Simulation summary

* CuCoSCl in I212121: r²SCAN D<sub>calc</sub> 4.11 g cm⁻³, E<sub>compound</sub> − E<sub>competing</sub> phases 79 meV per atom, atomisation energy per atom 3.75 eV atom⁻¹
* Mg<sub>2</sub>ZnF<sub>6</sub> in I4<sub>1</sub>/amd, no. 141: GGA-PBE total magnetic moment per atom 0.00 μ_B/atom